Calculated properties

Q: What does PET-OMat-S (machine-learned potential) give for a neutral Si_Ti center (8-fold site) in hexagonal Ti₅Si₃ (supercell size: 32 atoms, chemical potential limit: Si-rich)?
A: The formation energy is 0.36 eV.

Q: What does GGA-PBEsol give for a neutral Naᵢ center in anticotunnite Na₂S (supercell size: 24 atoms, chemical potential limit: S-rich)?
A: The formation energy is 3.60 eV.

Task: estimate the LAK result for a neutral V_P center in CaCuP (P6₃/mmc, no. 194) (24-atom cell, chemical potentials of the pure elements) (remark: doubtful: it includes the strain energy of another functional's geometry).
Answer: formation energy 4.09 eV

Q: What does MS2 give for a neutral Ge_Si center (next to 3 Ge and 1 Si) in ordered Si₀.₅Ge₀.₅ (Pmc2₁, no. 26) (supercell size: 24 atoms, chemical potential limit: Ge-rich) (remark: doubtful: it includes the strain energy of another functional's geometry)?
A: The formation energy is 0.00 eV.

Task: estimate the PET-OMAD-S (machine-learned potential) result for a neutral V_S center (next to 3 Sn) in TiSn₃S₈ (R3̄m, no. 166) (24-atom cell, chemical potentials of the pure elements).
Answer: formation energy 1.29 eV

Task: estimate the PBE+D3 result for a neutral V_Sb center (next to 4 In) in In₂AlSb₃ (P3m1, no. 156) (24-atom cell, chemical potentials of the pure elements).
Answer: formation energy 2.16 eV

Q: What does GGA-PBE give for a neutral Liᵢ center in Zn₂InGa₃O₈ (R3̄m, no. 166) (28-atom cell, chemical potentials of the pure elements)?
A: The formation energy is 0.06 eV.

Q: What does GGA-PBE give for a neutral V_S center (site 2 of 5) in Hf₂TaS₅Se (P3m1, no. 156) (36-atom cell, chemical potentials of the pure elements) (remark: doubtful: it includes the strain energy of another functional's geometry)?
A: The formation energy is 3.82 eV.

Task: estimate the GGA-PBE result for a neutral Zr_Nb center in ZrNbF₆ (Fm3̄m, no. 225) (32-atom cell, chemical potentials of the pure elements).
Answer: formation energy -2.95 eV

Task: estimate the optB88-vdW result for a neutral V_N center (next to 6 Sc) in ordered Sc₀.₇₅Al₀.₂₅N (Pm3̄m, no. 221) (32-atom cell, chemical potentials of the pure elements) (remark: doubtful: it includes the strain energy of another functional's geometry).
Answer: formation energy 4.86 eV

Task: estimate the MACE-MPA-0 (machine-learned potential) result for a neutral Mg-on-Zn antisite in MgZn4O5 (I-4) (30-atom cell, from the pure elements).
Answer: formation energy -2.39 eV

Task: estimate the PET-MAD-S 1.6 (machine-learned potential) result for a neutral V_C center in Ca₂Y₂CAs₂ (P6̄m2, no. 187) (28-atom cell, chemical potentials of the pure elements).
Answer: formation energy 0.50 eV

Q: What does MACE-MPA-0 (machine-learned potential) give for a neutral V_In center in ordered In₀.₂₅Ga₀.₇₅N (P6₃mc, no. 186) (32-atom cell, chemical potentials of the pure elements)?
A: The formation energy is 5.19 eV.

Q: What does PW91 give for a neutral Si-on-C antisite (next to 1 Hf and 3 Si) in HfSi4C5 (I-4) (40-atom cell, from the pure elements) (remark: doubtful: it includes the strain energy of another functional's geometry)?
A: The formation energy is 3.54 eV.

Q: What does WC give for a neutral V_P center in B₆P (R3̄m, no. 166) (supercell size: 28 atoms, chemical potential limit: P-rich) (remark: doubtful: it includes the strain energy of another functional's geometry)?
A: The formation energy is 6.68 eV.

Q: What does MACE-MPA-0 (machine-learned potential) give for a neutral As_Ga center in InGaSbAs (P3m1, no. 156) (36-atom cell, chemical potentials of the pure elements)?
A: The formation energy is 1.22 eV.

Q: What does GGA-PBEsol give for a neutral Li interstitial in Mg3Sb2 (P-3m1) (45-atom cell, Mg-rich)?
A: The formation energy is -0.23 eV.

Q: What does GGA-PBEsol give for a neutral H interstitial in In2GaAlO6 (P-6m2) (30-atom cell, from the pure elements) (remark: doubtful)?
A: The formation energy is 1.41 eV.

Q: What does MACE-MPA-0 (machine-learned potential) give for a neutral V_O center in corundum-type In₂O₃ (supercell size: 30 atoms, chemical potential limit: O-rich)?
A: The formation energy is 4.17 eV.

Q: What does optB86b-vdW give for a neutral Ti_Hf center in Ti₃HfCN₃ (R3m, no. 160) (32-atom cell, chemical potentials of the pure elements) (remark: doubtful: it includes the strain energy of another functional's geometry)?
A: The formation energy is 0.09 eV.

Q: What does r2SCAN meta-GGA give for a neutral Pd_Ge center in Ti₄PdPt₃Ge₄ (P4̄3m, no. 215) (24-atom cell, chemical potentials of the pure elements)?
A: The formation energy is 2.54 eV.

Q: What does GGA-PBEsol give for a neutral Nᵢ center in ordered Ge₁.₅Si₁.₅N₄ (R3, no. 146) (28-atom cell, chemical potentials of the pure elements)?
A: The formation energy is 3.47 eV.

Q: What does GGA-PBE give for a neutral V_Se center in a sheet of GeSe (supercell size: 36 atoms, chemical potential limit: Se-rich)?
A: The formation energy is 2.12 eV.

Task: estimate the PBE+D3(BJ) result for a neutral S_W center (next to 6 Se) in ordered WS₀.₅Se₁.₅ (Pmn2₁, no. 31) (24-atom cell, chemical potentials of the pure elements).
Answer: formation energy 4.57 eV

Task: estimate the optB88-vdW result for a neutral v_O center (next to 1 Se and 2 V) in VSeO₄ (P2₁/c, no. 14) (48-atom cell, chemical potentials of the pure elements) (remark: doubtful: it includes the strain energy of another functional's geometry).
Answer: formation energy 2.95 eV

Q: What does PBE+D3(BJ) give for a neutral Te interstitial in In2Ga2Se3Te (P3m1) (32-atom cell, from the pure elements)?
A: The formation energy is 1.93 eV.

Task: estimate the r2SCAN meta-GGA result for a neutral K_Mg center in K₆MgO₄ (P6₃mc, no. 186) (44-atom cell, chemical potentials of the pure elements).
Answer: formation energy 5.13 eV

Task: estimate the GGA-PBEsol result for a neutral V_N center (next to 3 Ta and 3 W) in TaW₂N₃ (P6̄m2, no. 187) (24-atom cell, chemical potentials of the pure elements) (remark: doubtful: it includes the strain energy of another functional's geometry).
Answer: formation energy 2.01 eV

Task: estimate the PBE+D3(BJ) result for a neutral S_Se center (site 1 of 2) in ordered WS₁.₅Se₀.₅ (P3m1, no. 156) (36-atom cell, chemical potentials of the pure elements).
Answer: formation energy -0.65 eV

Task: estimate the PET-MAD-S 1.6 (machine-learned potential) result for a neutral V_Sr center (17-fold site) in Sr₂Pd₄As₂SbP (P4mm, no. 99) (30-atom cell, chemical potentials of the pure elements).
Answer: formation energy 3.46 eV

Q: What does PBE+D3 give for a neutral Asᵢ center in CuPt-ordered InP₀.₅As₀.₅ (R3m, no. 160) (28-atom cell, chemical potentials of the pure elements) (remark: doubtful: it includes the strain energy of another functional's geometry)?
A: The formation energy is 3.04 eV.

Task: estimate the GGA-PBEsol result for a neutral V_Hf center in HfAl₃ (C2/m, no. 12) (supercell size: 32 atoms, chemical potential limit: Al-rich).
Answer: formation energy 0.63 eV